Simulation summary

orthorhombic dysprosium palladium germanide (DyPd2Ge) [#62]; r²SCAN; G: 46.3 GPa; modulus of elasticity: 124 GPa; Poisson's ratio σ: 0.34; theoretical density: 10.3 g/cc; bulk modulus (K): 129 GPa; elastic anisotropy index Aᵁ: 0.20
Ba2CaSe3 [P-3m1]; r2SCAN+rVV10; electron density-of-states effective mass: 1.0 m0; effective density of states for electrons at T = 300 K: 2.6e+19 per cm³; energy separation to the next conduction band: 1.42 eV; effective hole mass: 0.83 m0; hole density-of-states effective mass: 0.83 m0; effective valence band density of states (300 K): 1.9e+19 per cm³
BaAl4Sb2O12 [I4/m]; r2SCAN shifted to the HSE06 gap; energy at which direct absorption first reaches 1 per micrometre: 5.97 eV; calculated absorption edge offset above Eg: 0.51 eV; energy at which direct absorption first reaches 10 per micrometre: 6.46 eV; coefficient of direct absorption for 589 nm light: 0.00 per μm; ideal PCE at 0.5 μm absorber thickness (direct transitions only): 0.0 %
orthorhombic strontium manganese neptunium selenide (Sr2MnNpSe5) [#36], neptunium-237 Mössbauer spectra; r2SCAN+rVV10; Np isomer shift relative to NpAl2: 2 mm/s
orthorhombic strontium nickel palladium arsenide (Sr2NiPdAs4) [#38]; r²SCAN; cell volume per atom: 21.1 Å^3/atom
monoclinic potassium thorium fluoride (KThF5) [#15]; r²SCAN; average partial charge on potassium by Bader partitioning: 0.91 e; average partial charge on thorium by Bader partitioning: 3.03 e; average partial charge on fluorine by Bader partitioning: -0.79 e
tetragonal intermetallic La2Ag3ZnGa4 [#115]; r²SCAN; formation energy from the elements: -0.45 eV atom⁻¹
tetragonal intermetallic La2RuAu [#123]; r²SCAN; Im ε_inter at ħω = 0.5 eV: 45; Im ε_inter at ħω = 0.75 eV: 29; Im ε_inter at ħω = 1 eV: 25; Im ε_inter at ħω = 1.25 eV: 23; Im ε_inter at ħω = 1.5 eV: 21; Im ε_inter at ħω = 2 eV: 23
orthorhombic Nb (columbium) [#66]; r²SCAN; G: 25.4 GPa; modulus of elasticity: 72.7 GPa; Poisson's ratio σ: 0.43; theoretical density: 8.34 g/cc; bulk modulus (K): 170 GPa; elastic anisotropy index Aᵁ: 1.2; vs experimental value: Nb (Im-3m): Young's modulus 103 GPa (wire); Nb (bcc, Im-3m): shear modulus 39 GPa, Poisson's ratio 0.38 (293 K), density 8.58 g/cm³ (293 K, X-ray diffraction), bulk modulus 171.8 GPa (single crystal)
CsAgTeS3 [P21/c]; r2SCAN+rVV10; hydrostatic pressure coefficient of the energy gap: -48.5 meV/GPa; calculated band gap volume deformation potential: 0.98 eV; calculated slope of the minimum direct gap vs. ln(V/V0): 0.98 eV; bulk modulus (K): 20.2 GPa
tetragonal calcium platinum antimonide (CaPt4Sb2) [#136]; r²SCAN; mean Bader basin volume V_Bader of Ca: 13.9 Å3; mean Bader basin volume V_Bader of Pt: 20.9 Å3; mean Bader basin volume V_Bader of Sb: 20.0 Å3
hexagonal B2CaLaNi6Pd2 [#191]; r²SCAN; L* value: 80; CIE a*: -3; b* value: 1; CIELAB chroma C*: 3